DFT results

* MoP [P-6m2], Si migration by the vacancy mechanism, on P's site, paired with a vacancy of P: PBEsol on r2SCAN geometries (remark: the same calculation in r2SCAN missed its lab check) extrinsic diffusion activation energy (fixed vacancy concentration) 1.94 eV
* reaction MoCp2* + H* → Mo(Cp)* + CpH* on Si-terminated Mo5Si3(110): optB88-vdW//rev-vdW-DF2 (remark: this method puts whole depositions too far uphill) ΔE of reaction with adsorbates at infinite separation -0.81 eV
* aqueous cleavage of the Si-O bond of Si(OH)2-O in the ring Si(OH)2O(SiH2O)2 (a cluster model of strained SiO2) by HF2⁻ with NH4⁺, 3 further explicit waters, etchant at 1 mol/L, its parts already together, associative path: ωB97M-V/SMD//B3LYP-D4 (remark: this method missed its lab check) ΔG(separated reactants → reactant complex) at 25 °C 9.8 kJ/mol, first transition-state free energy with respect to infinitely separated reactants (silicon–fluorine bond formation and hydrogen transfer, 25 °C) 39.4 kJ/mol, Gibbs free energy of the intermediate (adduct) relative to the separated reactants at 25 °C 26.0 kJ/mol, Gibbs energy change from the separated reactants to transition state 2 (Si–O bond scission accompanied by 2 hydrogen transfers) at 25 °C 54.8 kJ/mol, Gibbs free energy change from the separated reactants to the product complex at 25 °C 0.9 kJ/mol
* CF2 on Pt(111) with one fcc-hollow O per four surface Pt atoms in a (2×2) arrangement, coverage 0.94 per nm², reacted: COF2 (with O from the surface, unbound): r2SCAN+rVV10 (remark: not checked against measurements; other products may be lower) energy of reactive adsorption from the gas phase, negative for exothermic adsorption -3.47 eV